Cd3HgZn3Se7 in R3m by DFT (r2SCAN) -> density 5.817 g/cm³, mean distance to the closest neighbouring atom 2.535 Å, unit cell dimension a 4.186 Å, c 72.63 Å, average Se-site bond length (4 nearest neighbors) 2.576 Å
cubic barium difluoride in Fm$\bar{3}$m, -1.6% biaxial strain in the (110) plane by DFT (r2SCAN) -> density 5.004 g/cm³, mean distance to the closest neighbouring atom 2.649 Å, shortest Ba–neighbor distance in the first coordination shell 2.649 Å, distance from barium to the furthest atom in its first coordination sphere 2.679 Å, lattice strain perpendicular to the (110) planes 1.497 % [observed: unstrained BaF2 (cubic, Fm-3m): density = 4.83 g/cm³ (298 K)]
half-Heusler TiIrSb in F-43m, -1.2% uniaxial strain along [110] by DFT (r2SCAN) -> density 10.43 g/cm³, mean distance to the closest neighbouring atom 2.645 Å, shortest Ti–neighbor distance in the first coordination shell 2.642 Å, distance from titanium to the furthest atom in its first coordination sphere 2.668 Å, mean transverse strain ε$_{trans}$ 0.387 %
Sn$_2$PbZnTe$_4$ in P2/m by DFT (r2SCAN) -> density 6.899 g/cm³, mean distance to the closest neighbouring atom 3.061 Å, unit cell dimension a 7.620 Å, unit cell dimension b 4.431 Å, c 7.704 Å, lattice parameter β (conventional cell) 109.2 deg
InAl$_2$P$_3$ in P3m1 by DFT (r2SCAN) -> density 3.274 g/cm³, mean distance to the closest neighbouring atom 2.391 Å, unit cell dimension a 3.967 Å, c 9.741 Å, average In-site bond length (4 nearest neighbors) 2.506 Å
AgCu2Al4 in I4/mmm by DFT (r2SCAN) -> density 5.288 g/cm³, mean distance to the closest neighbouring atom 2.597 Å, unit cell dimension a 6.105 Å, c 5.777 Å, average Ag-site bond length (8 nearest neighbors) 2.597 Å
Mo$_2$TiSi$_6$ in C222 by DFT (r2SCAN) -> density 5.578 g/cm³, mean distance to the closest neighbouring atom 2.514 Å, unit cell dimension a 4.677 Å, unit cell dimension b 8.049 Å, c 6.458 Å, average Mo-site bond length (10 nearest neighbors) 2.637 Å
ordered AlP$_{0.8}$As$_{0.2}$ in I$\bar{4}$m2 by DFT (r2SCAN) -> density 2.639 g/cm³, mean distance to the closest neighbouring atom 2.384 Å, unit cell dimension a 3.902 Å, c 27.58 Å, average Al-site bond length (4 nearest neighbors) 2.389 Å